Simulation summary

crystal & symmetry & theory & remark & result & experiment \\
\hline
Fe2TeO6 & Pbcn & r2SCAN+U & - & maximum local magnetic moment 3.99 μB; magnetic polarization J 0.00 T; FM stabilisation energy against the most favourable competing order -90.8 meV per magnetic atom & Fe2TeO6 (tetragonal, P42/mnm): ordered moment = 4.2 μB (for Fe, neutron diffraction) \\
Gd-Th-Bi compound GdThBi2 & No. 166 & DFT (r2SCAN) & - & maximum local magnetic moment 7.11 μB; magnetic polarization J 0.00 T; unsigned degree of spin polarisation at E_F 0.00 %; FM stabilisation energy against the most favourable competing order -5 meV per magnetic atom & - \\
nickel boride (Ni23B6) & No. 225 & DFT (r2SCAN) & - & maximum local magnetic moment 1.03 μB; magnetic polarization J 0.00 T; unsigned degree of spin polarisation at E_F 0.00 %; FM stabilisation energy against the most favourable competing order -18 meV per magnetic atom & - \\
Zr-Ir-Ga compound Zr4IrGa & No. 124 & DFT (r2SCAN) & the magnetic order is undecided & maximum local magnetic moment 0.17 μB; magnetic polarization J 0.00 T; unsigned degree of spin polarisation at E_F 0.00 %; FM stabilisation energy against the most favourable competing order -3 meV per magnetic atom & - \\
Mn-Pt-Cu compound MnPt3Cu4 & No. 71 & DFT (r2SCAN) & the magnetic order is undecided & maximum local magnetic moment 4.02 μB; magnetic polarization J 0.00 T; unsigned degree of spin polarisation at E_F 0.00 %; FM stabilisation energy against the most favourable competing order -2 meV per magnetic atom & - \\
La-Mg-Ni compound LaMg2Ni9 & No. 166 & DFT (r2SCAN) & - & maximum local magnetic moment 0.45 μB; magnetic polarization J 0.23 T; unsigned degree of spin polarisation at E_F 50 %; FM stabilisation energy against the most favourable competing order 12 meV per magnetic atom & - \\
SrCu3Sn4O12 & Im-3 & r2SCAN+U & - & maximum local magnetic moment 0.70 μB; magnetic polarization J 0.153 T; FM stabilisation energy against the most favourable competing order 1 meV per magnetic atom & - \\
SrCu3Hf4O12 & Im-3 & r2SCAN+U & - & maximum local magnetic moment 0.70 μB; magnetic polarization J 0.00 T; FM stabilisation energy against the most favourable competing order -2 meV per magnetic atom & - \\
Cu2NiSiO5 & C2/m & r2SCAN+U & - & maximum local magnetic moment 1.71 μB; magnetic polarization J 0.00 T; FM stabilisation energy against the most favourable competing order -5.6 meV per magnetic atom & - \\
hafnium cobalt germanide (HfCoGe2) & No. 129 & DFT (r2SCAN) & - & maximum local magnetic moment 0.90 μB; magnetic polarization J 0.00 T; unsigned degree of spin polarisation at E_F 0.00 %; FM stabilisation energy against the most favourable competing order -11 meV per magnetic atom & - \\
yttrium ruthenium oxide (Y3RuO7) & No. 38 & DFT (r2SCAN) & - & maximum local magnetic moment 1.52 μB; magnetic polarization J 0.00 T; FM stabilisation energy against the most favourable competing order -15 meV per magnetic atom & - \\
σ-Ni2P2O7 & P21/c & r2SCAN+U & - & maximum local magnetic moment 1.74 μB; magnetic polarization J 0.00 T; FM stabilisation energy against the most favourable competing order -3 meV per magnetic atom & - \\